Calculated properties

| Compound | Case | Theory | Remark | log10 θ_eq of the intact molecule at 250 °C, neglecting reactions |
|---|---|---|---|---|
| amorphous SiO2 surface with an OH density of 4.1 nm⁻² | tetrakis(dimethylamido)hafnium adsorbed on a full inhibitor layer of dichlorodimethylsilane (bound by SiMe2Cl2 + H* → SiC2H6Cl* + HCl; 2.8 per nm²), lateral cell area 1.45 nm², under 10 Pa of gas | transition-state theory on optB88-vdW//r2SCAN+rVV10 | not checked against measurements; one patch of a glass that a learned potential made; the slab has a lower form; with estimated vibrations | -7.2 |
| amorphous Si3N4 with 4.3 NH2 and 4.3 NH per 100 Å² of surface | (cyclopentadienyl)tris(dimethylamido)hafnium adsorbed on a full inhibitor layer of 2,2,6,6-tetramethyl-3,5-heptanedione (enol) (bound by Hthd + NH2* → C11H19O2* + NH3; 1.7 per nm²), less one molecule per cell,, lateral cell area 1.16 nm², under 10 Pa of gas | transition-state theory on HSE06-D3(BJ)//r2SCAN+rVV10 | not checked against measurements; one patch of a glass that a learned potential made; the reference layer relaxed to a lower form; the slab has a lower form; with estimated vibrations | -6.6 |